Computed values

rev-vdW-DF2 gives the reaction Ir(MeCp)(cod)* + H* → Ir(cod)* + MeCpH* on Ir(111) (MeCpH: 1-methylcyclopentadiene, cod: 1,5-cyclooctadiene) (remark: the saddle is only one stage's, and another may be higher; DFT didn't follow the whole path) a length of the breaking Ir-C bond in the transition state of 2.19 Å, a C···H distance in the TS geometry (bond making) of 1.38 Å, a modulus of the imaginary harmonic frequency of the transition structure on a rigid slab of 590 cm⁻¹, a q$_{ads}$(TS), net Bader charge of 0.16 e and a ZPE correction to E$_{a}$,fwd of -0.01 eV.